Simulation summary

When interstitial B diffusion in ruthenium silicide RuSi (Pm3̄m, no. 221) (rate-limiting transition state for 3D diffusion, B with 3 Si and 2 Ru neighbors) is calculated with r2SCAN (remark: rough, from a coarse k-mesh), the relaxation volume is 13.7 Å³. When a complex of O replacing As and a missing Ga atom (OAs–VGa) in gallium arsenide GaAs (lowest-energy structure taken separately for each charge) is calculated with HSE06, the relaxation volume (charge -2, Fermi level at the valence band top) is -31.3 Å³, the relaxation volume (charge -2, Fermi level at the conduction band bottom) is -69.1 Å³, the slope of the formation energy with tensile biaxial strain in the (001) plane (charge -2, Fermi level at the valence band top) is 162 meV/%, the slope of the formation energy with tensile strain under uniaxial stress along [110] (charge -2, Fermi level at the valence band top, minimum over orientations) is 48 meV/% and the slope of the formation energy with tensile strain under uniaxial stress along [110] (charge -2, Fermi level at the valence band top, maximum over orientations) is 110 meV/%. When Sb at an interstitial site (Sbᵢ) in 4H-SiC (in the lowest-lying minimum on its diffusion path) is calculated with HSE06 (remark: a rival form or path lies close; not checked against measurements), the relaxation volume (charge +3, Fermi level at the valence band top) is 20.5 Å³ and the relaxation volume (charge +3, Fermi level at the conduction band bottom) is 21.6 Å³. We ran DD-r²SCAN on a complex of N replacing O and a missing O atom (NO–VO) in ferroelectric orthorhombic HfO₂ (lowest-energy structure taken separately for each charge) (remark: not checked against measurements) and found that its relaxation volume (charge 0) is 0.7 Å³.